Calculated properties

## Al$_{3}$Lu (#221), $\mathrm{Al_{i}}$
PBEsol + dilute-defect thermodynamics results
remark: not checked against measurements
low-T effective defect formation energy, E$_{f}$^eff, for the on-stoichiometry crystal: 2.22 eV

## PtAl (#198), $\mathrm{Pt_{Al}}$
r2SCAN + dilute-defect thermodynamics results
remark: not checked against measurements
low-T effective defect formation energy, E$_{f}$^eff, for the on-stoichiometry crystal: 1.56 eV